Simulation summary

At the rev-vdW-DF2 level, Ge2SSe (Pmn2_1) (+1.2% biaxial strain in the (010) plane) shows a longest Se bond length in the first coordination shell of 2.595 angstrom and a perpendicular strain ε⊥ along the (010) normal of -0.547 %. According to GGA-PBEsol, HgGeSe2 (Pmn2_1) (+2.4% biaxial strain in the (001) plane) has a longest Se bond length in the first coordination shell of 3.122 angstrom and a perpendicular strain ε⊥ along the (001) normal of -0.917 %. At the GGA-PBEsol level, Tl2Ga2SeTe3 (Fmm2) (+2% biaxial strain in the (100) plane) shows a longest Se bond length in the first coordination shell of 2.454 angstrom and a perpendicular strain ε⊥ along the (100) normal of -0.908 %. According to GGA-PBEsol, GaAsP2Se6 (P21) (-1% biaxial strain in the (100) plane) has a longest Se bond length in the first coordination shell of 2.552 angstrom and a perpendicular strain ε⊥ along the (100) normal of 0.413 %. According to GGA-PBEsol, marcasite-type CuSe2 has a longest Se bond length in the first coordination shell of 2.524 angstrom. According to r2SCAN+D3(BJ), W3MoSe3Te5 (Pm) (-0.8% uniaxial strain along [010]) has a longest Se bond length in the first coordination shell of 2.704 angstrom. At the PBE+D3(BJ) level, NbWS3Se (C2/m) (+1.5% biaxial strain in the (100) plane) shows a longest Se bond length in the first coordination shell of 2.584 angstrom and a perpendicular strain ε⊥ along the (100) normal of -0.367 %. According to PBE+D3(BJ), Nb2Re2Se7Te (Pm) (+3% biaxial strain in the (001) plane) has a longest Se bond length in the first coordination shell of 2.649 angstrom and a perpendicular strain ε⊥ along the (001) normal of -1.561 %. According to GGA-PBEsol, Cr3MnSe4 (P2/m) (+2.4% uniaxial strain along [100]) has a longest Se bond length in the first coordination shell of 2.580 angstrom and an average Poisson strain of -0.908 %. At the PBE+D3(BJ) level, PdNb2S3Se3 (Cm) (-1.6% uniaxial strain along [010]) shows a longest Se bond length in the first coordination shell of 2.745 angstrom and an average Poisson strain of 0.312 %. According to r²SCAN, Sn4Ge4SeTe7 (Cm) (-1.5% biaxial strain in the (100) plane) has a longest Se bond length in the first coordination shell of 3.375 angstrom and a perpendicular strain ε⊥ along the (100) normal of 2.213 %. According to GGA-PBE, Hg3Zn5Se8 (Pm) (+2% biaxial strain in the (001) plane) has a longest Se bond length in the first coordination shell of 2.706 angstrom and a perpendicular strain ε⊥ along the (001) normal of -1.375 %. At the PBE+D3(BJ) level, Sn2S3Se (Pm) (+1% biaxial strain in the (100) plane) shows a longest Se bond length in the first coordination shell of 2.702 angstrom and a perpendicular strain ε⊥ along the (100) normal of -0.998 %. At the PBE+D3(BJ) level, SnSSe (C2/m) (-1% uniaxial strain along [010]) shows a longest Se bond length in the first coordination shell of 2.709 angstrom and an average Poisson strain of 0.300 %. At the GGA-PBE level, In4S5Se (C2) (+1.6% biaxial strain in the (010) plane) shows a longest Se bond length in the first coordination shell of 2.784 angstrom and a perpendicular strain ε⊥ along the (010) normal of -1.577 %. According to GGA-PBEsol, Ge2Sb2Se2Te3 (Cm) (-0.75% biaxial strain in the (100) plane) has a longest Se bond length in the first coordination shell of 3.210 angstrom and a perpendicular strain ε⊥ along the (100) normal of 0.219 %. According to GGA-PBEsol, Cd5HgS3Se3 (Cm) (+2% biaxial strain in the (001) plane) has a longest Se bond length in the first coordination shell of 2.658 angstrom and a perpendicular strain ε⊥ along the (001) normal of -2.555 %. At the LDA level, Fe3Ni3Se8 (C2/m) (-1.5% biaxial strain in the (001) plane) shows a longest Se bond length in the first coordination shell of 2.459 angstrom and a perpendicular strain ε⊥ along the (001) normal of 1.186 %. According to GGA-PBEsol, TeSe5 (P1) (-2% uniaxial strain along [001]) has a longest Se bond length in the first coordination shell of 2.645 angstrom and an average Poisson strain of 0.797 %. At the r2SCAN+D3(BJ) level, In4SeS3 (P1) (+1.5% biaxial strain in the (001) plane) shows a longest Se bond length in the first coordination shell of 2.692 angstrom and a perpendicular strain ε⊥ along the (001) normal of -0.501 %. According to rev-vdW-DF2, Ga4TeSe2S (Cm) (+1.2% biaxial strain in the (001) plane) has a longest Se bond length in the first coordination shell of 2.477 angstrom and a perpendicular strain ε⊥ along the (001) normal of -0.782 %. At the rev-vdW-DF2 level, PtPdSe4 (P21/c) (+3% biaxial strain in the (001) plane) shows a longest Se bond length in the first coordination shell of 2.532 angstrom and a perpendicular strain ε⊥ along the (001) normal of -10.02 %. According to PBE+D3(BJ), Mo4SSe7 (Pm) (-2.4% uniaxial strain along [100]) has a longest Se bond length in the first coordination shell of 2.531 angstrom and an average Poisson strain of 0.467 %. According to GGA-PBE, SnPb3Se4 (Cmmm) (-1.5% biaxial strain in the (001) plane) has a longest Se bond length in the first coordination shell of 3.112 angstrom and a perpendicular strain ε⊥ along the (001) normal of 1.170 %. According to PBE+D3(BJ), NbW2MoSe8 (Imm2) (+1.5% biaxial strain in the (010) plane) has a longest Se bond length in the first coordination shell of 2.583 angstrom and a perpendicular strain ε⊥ along the (010) normal of -0.583 %. According to PBE+D3(BJ), InGaSeTe (Cm) (+1.5% biaxial strain in the (100) plane) has a longest Se bond length in the first coordination shell of 2.668 angstrom and a perpendicular strain ε⊥ along the (100) normal of -1.196 %. At the GGA-PBEsol level, NbSe2F (Amm2) (at 6 GPa) shows a longest Se bond length in the first coordination shell of 2.453 angstrom and a ΔV/V0 of -10.69 %. At the PBE+D3(BJ) level, Sb2Se3 (Pnma) (+1.5% biaxial strain in the (100) plane) shows a longest Se bond length in the first coordination shell of 2.809 angstrom and a perpendicular strain ε⊥ along the (100) normal of -1.281 %. According to PBE+D3(BJ), As2Se3 (C2/m) (-1% biaxial strain in the (100) plane) has a longest Se bond length in the first coordination shell of 2.963 angstrom and a perpendicular strain ε⊥ along the (100) normal of 0.649 %. At the rev-vdW-DF2 level, Ge4SSe2Te (Pm) (+1% uniaxial strain along [010]) shows a longest Se bond length in the first coordination shell of 2.629 angstrom and an average Poisson strain of -0.398 %. At the GGA-PBEsol level, Cd5HgSe6 (Cm) (-1.2% uniaxial strain along [100]) shows a longest Se bond length in the first coordination shell of 2.657 angstrom and an average Poisson strain of 0.440 %. At the GGA-PBEsol level, SnGeSeTe (Amm2) (-1.5% biaxial strain in the (001) plane) shows a longest Se bond length in the first coordination shell of 3.138 angstrom and a perpendicular strain ε⊥ along the (001) normal of 0.058 %.